compound	symmetry	system	method	remark	result
non-crystalline Ga-Zn oxide of metal composition Ga:Zn = 5:1	-	Ga atom (bonded to 4 O; 3.63 Å from the defect) at an O vacancy holding two H (charge 0; as two H on metals; the missing O was bonded to 2 Ga and 2 Zn; nearest metals Zn at 1.8 Å, Ga at 2.0 Å, Ga at 2.1 Å, Zn at 2.3 Å and Ga at 3.3 Å)	r2SCAN	not checked against measurements; a learned potential made the glass; with the core hole its sign may differ	Ga 1s BE shift (initial state only) vs. mean Ga BE of the defect-free film 0.36 eV; ΔE_B(Ga 1s, initial state) with respect to the same site in the defect-free cell -0.02 eV
alpha-cristobalite SiO2 (101) surface, single silanol coverage 4.9 /nm²	-	reaction O-HfCl3* + glycol → O-HfCl2(OCH2CH2OH)* + HCl (co-reactant's ligand exchange; following O-H* + HfCl4 → O-HfCl3* + HCl; the grafted Hf is bonded to one O and one OH of the surface), 1.63 nm² surface cell	HSE06-D3(BJ)//r2SCAN+rVV10	not checked against measurements	E_ads before reaction (negative = bound) -1.49 eV; reaction energy ΔE, separated reactants → separated products -0.32 eV; energy change from the separated reactants to the separated products, at the energetically preferred site found -0.56 eV; reaction energy from separated reactants to adsorbed products, before desorption -0.78 eV; desorption energy of the gaseous product 0.46 eV
Mo5Si3	I4/mcm	Mo on Si's site paired with interstitial Si, lowest such form found	r2SCAN + dilute-defect thermodynamics with r2SCAN vibrations	not checked against measurements	log10 of the equilibrium defect site fraction (per lattice site) at 400 °C, on-stoichiometry -37.9; log10 c_eq (per lattice site) at 400 °C, Mo-rich by 0.2 at.% -35.6; log10 c_eq (per lattice site) at 400 °C, Si-rich by 0.2 at.% -40.6
shorted SrRuO3(001)/BaTiO3(001)/SrRuO3(001) MFM stack (tetragonal P4mm ferroelectric, SrO electrode termination)	-	TiO2-terminated film of 17 cation planes, cubic perovskite SrRuO3 electrodes coherently strained to the film, sharp interfaces, monodomain	RPBE on r2SCAN+rVV10 geometries	the same calculation in r2SCAN+rVV10 missed its lab check; a band edge may be pinned at the Fermi level; includes any change in the interface's bonding	ΔΦ_B for electrons (P away from electrode − P toward electrode) 0.66 eV
a-InGaZnO4 (cooling rate 3 K/ps)	-	In atom (bonded to 6 O at 2.17 to 2.45 Å), undefected host, quenched structure no. 8	LAK on r2SCAN geometries	such values missed their lab check, which had only other elements; a learned potential made the glass	indium-115 quadrupolar coupling C_Q -129 MHz
surface reaction TiCpCl3(ads) + AlCl2(ads) → TiCpCl2(ads) + AlCl3(ads) on Al-terminated γ-TiAl(110)	-	-	harmonic transition-state theory on RPBE//rev-vdW-DF2	may include the slab's own magnetism; the program warned about an electronic state; the saddle is only one stage's, and another may be higher; a lower minimum lies just before the saddle; DFT didn't follow the whole path	log10 of the site-normalized forward rate constant in s⁻¹ at unit coverages, 200 °C 8.7; log10 of the site-normalized forward rate constant in s⁻¹ at unit coverages, 300 °C 9.3; log10 of the site-normalized forward rate constant in s⁻¹ at unit coverages, 400 °C 9.7
epsilon-Cu3Sn	Pmmn	r2SCAN structure, axes a < c < b	PBEsol	-	G/A (ballistic) across (111) 0.777 ×10¹⁵ S/m²
Lu5Ge3	P63/mcm	r2SCAN structure	LAK	-	a-axis ρ₀λ figure of merit in the constant-mean-free-path approximation 42.4 ×10⁻¹⁶ Ω m²; ρ₀λ product along c (constant mean free path approximation) 30.2 ×10⁻¹⁶ Ω m²; ρ×λ figure of merit (constant mean free path, from the isotropic average of the conductivity tensor) 37.4 ×10⁻¹⁶ Ω m²
wurtzite-structured AlN(0001) thin film with ruthenium (0001) top and bottom electrodes shorted together	-	8 cation planes thick, hcp Ru strained to fit the film, abrupt single-domain model	PBEsol in Quantum ESPRESSO on r2SCAN+rVV10 geometries	the same calculation in HSE06 missed its lab check; sensitive to the k-mesh	Φ_n (P pointing away from the interface) 2.50 eV; n-type SBH (polarization into the interface) 2.70 eV; Φ_p (P pointing away from the interface) 1.71 eV; hole barrier height for polarization directed toward the interface 1.51 eV
gaseous SiH(NHtBu)2	-	name: bis(tert-butylamido)hydridosilicon	B2GP-PLYP-D3(BJ)//ωB97X-D3(BJ)	not checked against measurements	vertical ionization potential 6.53 eV; AIE 5.11 eV; electron affinity (vertical) 0.13 eV; adiabatic EA 0.91 eV; vertical detachment energy (VDE) of the anion 1.56 eV
amorphous SiBCN with 8% H (modelled as Si28B24N54C8H10)	-	reaction Si-N + HF → Si-F + H-N of one molecule with one Si-N bond, at one 1.67 Å bond picked as typical, with the attacked Si bonded to 3 N and 1 C, and the leaving N to 3 Si at angles of 124° and 140° to the bond	r2SCAN+rVV10	the glass is a bond-switching model; other bonds change too; this glass's gap and easiest reactions may be those of defects; the molecule falls apart with no barrier; the attacked bond doesn't fully break	ZPE(products) − ZPE(free reactant molecule) − ZPE(empty glass) 0.14 eV
monoclinic HfO2	P21/c	Si on Hf's site next to interstitial O, charge +1, spin 1/2, about C1 symmetry, nucleus: Hf with 8 O at 2.03 to 2.68 Å, 2.68 Å from the atom with the most spin	r2SCAN on HSE06 geometries	-	Voronoi spin population of the atom -0.003 electrons
(111) crystal plane of beta-phase PbF2, as a surface	-	reaction Pb* + F* + Hacac(g) → Pb(acac)* + HF(g) at a top Pb atom (originally bonded to 7 F), 1.35 nm² surface cell	rev-vdW-DF2//r2SCAN+rVV10	not checked against measurements	ΔE of ligand uptake 0.45 eV
the aqueous half-reaction [Cu(C5H5N)(H2O)4]²⁺ + e⁻ ⇌ [Cu(C5H5N)(H2O)2]⁺ + 2 H2O	-	ligand, in any protonation state: pyridine	ωB97M-V/C-PCM//B3LYP-D4 with no outer waters and a literature proton hydration energy	the same calculation in ωB97M-V/SMD missed its lab check	E⁰ vs. standard hydrogen electrode 1.00 V
gaseous NBr2⁻	-	triplet, in loosely held pieces, anion of: nitrogen dibromide	PBE0-D3(BJ)//ωB97X-D3(BJ)	-	singlet energy relative to the triplet (without ZPE) 0.39 eV
Y-substituted polar orthorhombic Hf0.5Zr0.5O2 with Y on 6.25% of cation sites and 1.56% of the O sites vacant to compensate it	-	(111)-oriented film at -1% epitaxial strain, biaxial, one Hf15Zr15Y2O63 special quasirandom structure, uniform switching through the t-phase	r2SCAN	not checked against measurements	energy of the switched state referenced to the as-built state, dopants staying on the same sites 18.5 meV per formula unit; P_s = ΔP/2 along the c axis 49.0 μC cm⁻²
cyclo[C(CHCH)CCHCHCH]* + * → cyclo[C(CHC)CCHCHCH]* + H* over Rh(211)	-	-	RPBE//rev-vdW-DF2	-	reaction barrier measured from the adsorbed reactant 0.54 eV
Si	Fd-3m	in shear on (111) along [1-10], other stresses relaxed	PBEsol	not checked against measurements	critical engineering shear strain at the stress peak 24.5 %
atomic Ti adsorbed on N/Ti-terminated TiN(100)	-	-	RPBE//rev-vdW-DF2	the same calculation in rev-vdW-DF2 missed its lab check	ΔE_form vs. Ti(s) 2.40 eV
B2 NiAl	Pm-3m	Mg on Ni's site	RPBE	not checked against measurements	Ω_rel 9.9 Å³; formation energy sensitivity to equibiaxial tensile strain in the (001) plane, ∂E_form/∂ε -63 meV/%; formation energy change per unit tensile strain under [100] uniaxial stress -19 meV/%
W2C	P-31m	Al diffusion by exchange with a vacancy, occupying the W lattice site, associated with a missing W atom	RPBE on r2SCAN geometries	not checked against measurements; activation energies built on it missed their lab check	migration barrier E_m (∥ [001]) 2.69 eV; upper bound on the migration barrier for three-dimensional diffusion 3.17 eV; energy of the highest solute–vacancy exchange transition state above the lowest-energy solute–vacancy pair 1.05 eV
the reaction cyclo[C(CHCH3)CCHCHCH]* → cyclo[C(CCH3)CCHCHCH]* + H* on Si-terminated NiSi2(111)	-	-	rev-vdW-DF2	not checked against measurements	ΔE_r (each adsorbed species calculated separately) 0.48 eV
Mo2N	I41/amd	Ta diffusion by exchange with a vacancy, occupying the Mo lattice site, associated with a missing Mo atom	r2SCAN	-	tantalum Bader net charge in the minimum-energy state 1.45 e; μ(Ta) in the lowest-energy state 0.0 μB; relaxation volume in the lowest-energy state -0.1 Å³; shortest Ta-N distance in the lowest-energy state 2.04 Å
gas-phase dissociation ZnEt(SMe) → ZnEt + SMe	-	-	PBE0-D3(BJ)//ωB97X-D3(BJ)	not checked against measurements	bond cleavage energy at 0 K 3.24 eV